Computed values

Compound  Symmetry  Case  Functional  Result
Sr8O7(O2)  R-3m  -  r2SCAN  computed smallest direct gap 3.84 eV
rubidium gallium hydride RbGaH3  P-1  -  r2SCAN  G-modulus 5 GPa; Young's modulus 14 GPa
zinc beryllium selenide ZnBeSe2  Pmn2_1  -  r2SCAN  bulk modulus 71 GPa
lithium scandium selenide LiScSe2  R-3m  neutral Se-site vacancy (V_Se)  r2SCAN  M_tot(with vacancy) − M_tot(pristine) 1.07 Bohr magnetons